Computed values

compound & symmetry & theory & remark & maximum zone-center phonon frequency (no LO-TO splitting) [cm-1] \\
\hline
In4GaP5 & I-4m2 & PBE & without LO-TO splitting & 332 \\